Calculated properties

compound & symmetry & system & method & calculated gap between filled and empty levels [eV] \\
\hline
Pb$_{2}$Se$_{3}$Sn & C2/m & Ga$_\text{Pb}$ defect (site 2 of 2), 12.5% Ga substitution & DFT (LDA) & 0.000 \\